DFT results

Calculations on orthorhombic Ba5Sb2O2 (Amm2) with DFT (r2SCAN) yield a bulk elastic modulus of 33 GPa.
With DFT (r2SCAN), we obtain for monoclinic GaCuTlO4 (P2_1/m) a bulk elastic modulus of 153 GPa.
With DFT (r2SCAN), we obtain for V7Te (F4132) a bulk elastic modulus of 185 GPa.
With DFT (r2SCAN), we obtain for trigonal Hf2Sc3CsN6 (P-3m1) a bulk elastic modulus of 167 GPa.